DFT results

## Ta(NH₂)Cl₂ adsorbed on (101̄1)-oriented ε-TaN terminated by nitrogen atoms
rev-vdW-DF2 results
remark: this method missed its lab check
formation energy (against Ta(s), HCl(g), NH3(g) and H2(g)): -5.25 eV

## charge-compensated Al/Ce co-doped polar orthorhombic ZrO₂ (Pca2_1) with Al on 6.25% and Ce on 3.12% of cation sites and vacancies on 1.56% of O sites, stress-free, one Zr₂₉Al₂CeO₆₃ SQS, monodomain, 1 = long axis, 3 = polarization direction with fluorite as the nonpolar reference
DFT (r2SCAN) results
remark: not checked against measurements
piezoelectric constant d33: -2.4 pm/V
piezoelectric constant d31: -3.0 pm/V
piezoelectric constant d32: -2.8 pm/V
piezoelectric constant d15: -2.9 pm/V
piezoelectric constant d24: 11.5 pm/V
piezoelectric constant d33,f of a clamped film (along c): -4.12 pm/V

## wurtzite AlN alloyed with Y at 16.7% of cation sites, where Y-containing and Y-free basal cation planes alternate, fully relaxed Al₄₀Y₈N₄₈ supercell
DFT (PBEsol) results
static permittivity perpendicular to c (at fixed strain): 9.87
static permittivity along c (at fixed strain): 11.06

## clean (110) surface of molybdenum, C atom (bonded to H and 2 C, and to 2 Mo of the surface) of intact adsorbed PhSH, adsorbate coverage of 0.89 per nm²
r2SCAN ΔSCF on r2SCAN+rVV10 geometries results
remark: its lab check passed, but had no case like this; at best metastable, as a reacted form is lower
core-level C 1s binding energy (from the Fermi level, calibrated to one measured line): 284.62 eV

## removal of one neutral hydrogen atom from C₂H₂⁺ in vacuum to leave C₂H⁺, parent molecule: acetylene
ωB97M-V//ωB97X-D3(BJ) results
remark: not checked against measurements
dissociation energy at 0 K: 6.09 eV

## 3C-silicon carbide (F4̄3m), germanium interstitial, in the energetically most favorable arrangement on its migration route
hybrid DFT (HSE06) results
remark: not checked against measurements
lowest principal value of the elastic dipole (positive if it expands the crystal) (charge +4, Fermi level at the valence band top): 16.7 eV
middle principal value of the elastic dipole (positive if it expands the crystal) (charge +4, Fermi level at the valence band top): 18.0 eV
highest principal value of the elastic dipole (positive if it expands the crystal) (charge +4, Fermi level at the valence band top): 18.3 eV

## amorphous oxide with a metal composition of In:Ga:Zn = 1:1:2, O atom (neighbours Ga at 1.81 Å (which has 3 O), Zn at 1.94 Å (4 O), Zn at 1.96 Å (4 O); 3.23 Å from the defect) at an O vacancy (charge +1; the missing O was bonded to 1 In, 1 Ga and 2 Zn; nearest metals Ga at 1.9 Å, Zn at 1.9 Å, In at 2.1 Å, Zn at 2.4 Å and In at 3.3 Å)
DFT (r2SCAN) results
remark: a learned potential made the glass; it may ionize in a larger cell; this form is never the stable one in HSE06
net s spin on the atom (in its PAW sphere): 0.003 electrons
net p spin on the atom (in its PAW sphere): 0.063 electrons

## alumina (Al₂O₃), Al recoil, corundum phase, site bonded to 6 oxygen atoms, 190-atom box at 0 K, one simulation with 88.7 eV transferred to the atom, knock-on in the [1 -0.1 -0.9 0.02] direction, 42° from head-on with a bonded neighbor, initial line of flight missing the aluminum atom 2.8 Å ahead by 0.5 Å
DFT (r2SCAN) results
remark: not checked against measurements
potential energy over the perfect crystal's (at the trajectory's highest frame): 60.99 eV

## TiSi2 (Fddd), Br trapped at a vacancy of Si, Br next to 5 Ti and 9 Si, including the vacancy's formation, Br taken from Br2 gas, removed Si referred to the pure element
RPBE on rescaled r2SCAN geometries results
remark: not checked against measurements
solution energy (without zero-point energy): 2.07 eV
solution energy (with zero-point energy from r2SCAN): 2.10 eV

## surface Si vacancy on Si-terminated RhSi(111) (B20 structure), ideal bulk truncation, energetically most favorable termination
RPBE results
remark: not checked against measurements; this ideal face wouldn't be stable in equilibrium
effective formation energy (against the bulk, stoichiometric crystal at 300 °C): 0.35 eV

## Cl-covered Si(110), reaction Si2H6(g) + Cl* → SiH3* + SiH3Cl(g) (exchange with a surface group; the two bonds swap partners) at a surface Si atom, 1.25 nm² cell
RPBE//r2SCAN+rVV10 results
remark: not checked against measurements; includes the strain of a crowded layer
adsorption energy before reaction (negative if bound): 0.17 eV
reaction energy (from the separated reactants to the separated products): 0.00 eV

## Ti3AlN (Pm-3m), r2SCAN structure
PBEsol + Boltzmann transport with a constant mean free path results
remark: not checked against measurements; the lattice has imaginary phonons at 295 K in one or more functionals
transverse orbital magnetoresistance Δρ/ρ (averaged over three axes, with field times mean free path at 100 T nm): 2.7 %
transverse orbital magnetoresistance Δρ/ρ (averaged over three axes, with field times mean free path at 1000 T nm): 82 %
longitudinal orbital magnetoresistance Δρ/ρ (averaged over three axes, with field times mean free path at 100 T nm): 1.4 %
longitudinal orbital magnetoresistance Δρ/ρ (averaged over three axes, with field times mean free path at 1000 T nm): 20 %